Computed values

ordered Cd0.5Hg0.25Zn0.25S (#156), P3m1 order with 10% unlike pairs
functional: Stillinger-Weber (force field)
energy relative to the P3m1 order with 40% unlike pairs: -0.586 meV/atom

ordered Mg0.5Cd0.25Zn0.25O (#156), P3m1 order with 10% unlike pairs
functional: revPBE
remark: doubtful: it includes the strain energy of another functional's geometry
energy relative to the P3m1 order with 40% unlike pairs: 5.874 meV/atom

ordered GaTe0.5Se0.5 (#187), P-6m2 order with 35% unlike pairs
functional: PBEsol+D3
remark: doubtful: it includes the strain energy of another functional's geometry
energy relative to the P3m1 order with 40% unlike pairs: 0.698 meV/atom

ordered Mg0.25Cd0.25Zn0.5O (#156), P3m1 order with 20% unlike pairs
functional: SevenNet-0 (machine-learned potential)
energy relative to the P3m1 order with 40% unlike pairs: 2.131 meV/atom

InGaAl2P4 (P3m1), P3m1 order with 10% unlike pairs
functional: DFT (PBE)
remark: doubtful: it includes the strain energy of another functional's geometry
energy relative to the P3m1 order with 40% unlike pairs: -0.133 meV/atom

ordered Hg0.5Mg0.25Zn0.25S (#156), P3m1 order with 30% unlike pairs
functional: PET-MAD-S 1.6+D3(BJ) (machine-learned potential)
energy relative to the P3m1 order with 40% unlike pairs: 0.313 meV/atom

ordered Ta0.5Nb0.5MoC (#156), P3m1 order with 10% unlike pairs
functional: PET-OMat-S (machine-learned potential)
energy relative to the P3m1 order with 40% unlike pairs: 6.508 meV/atom

ordered Ga0.5In0.25Al0.25P (#156), P3m1 order with 30% unlike pairs
functional: DFT (LDA)
remark: doubtful: it includes the strain energy of another functional's geometry
energy relative to the P3m1 order with 40% unlike pairs: -1.412 meV/atom

ordered In0.5Ga0.25Al0.25N (#156), P3m1 order with 10% unlike pairs
functional: DFT (PBE)
energy relative to the P3m1 order with 40% unlike pairs: 1.830 meV/atom

ordered SnSSe0.5Te0.5 (#156), P3m1 order with 30% unlike pairs
functional: PBEsol+D3
remark: doubtful: it includes the strain energy of another functional's geometry
energy relative to the P3m1 order with 40% unlike pairs: 3.932 meV/atom